DFT results

## fcc Cu(111) / Al-terminated θ-CuAl2(110) junction, listed from the bottom up, matched at 4:1 surface cells, strained by up to 2.7%, each crystal's close-packed rows turned from the last one's by 28°
r2SCAN meta-GGA results
remark: this method missed its lab check; an idealized interface
W<sub>a</sub> for CuAl<sub>2</sub> over Cu: 2.43 J/m^2

## gas-phase dissociative electron attachment e⁻ + GaH2Me → GaHMe + H⁻
CCSD(T)//ωB97X-D3(BJ) results
remark: not checked against measurements
0 K thermochemical threshold energy: 2.73 eV

## AlClI<sub>2</sub> adsorbed on the Al/Rh termination of RhAl(110)
rev-vdW-DF2 results
remark: this method missed its lab check on binding energies; a pose with a barely broken bond is lower; some starts fell apart, so it may be short-lived
adsorption Gibbs free energy ΔG<sub>ads</sub>(T, p) at T = 200 °C and p = 10 Pa, harmonic approximation: -1.23 eV
adsorption Gibbs free energy ΔG<sub>ads</sub>(T, p) at T = 300 °C and p = 10 Pa, harmonic approximation: -0.96 eV
adsorption Gibbs free energy ΔG<sub>ads</sub>(T, p) at T = 400 °C and p = 10 Pa, harmonic approximation: -0.70 eV

## restructured fluorinated (-111)-oriented monoclinic HfO<sub>2</sub> surface with F, after exchanging 0.8 × 10¹⁴ O atoms/cm² for 2 F apiece, 1.31 nm² cell
r2SCAN+rVV10 results
remark: a rebuilt layer, which a real surface needn't reach; from a provisional projection
mean F-Hf ICOHP for added fluorine bonded to 3 Hf: -2.64 eV
average covalent bond order ICOBI between F and Hf for newly added F bonded to 3 Hf: 0.28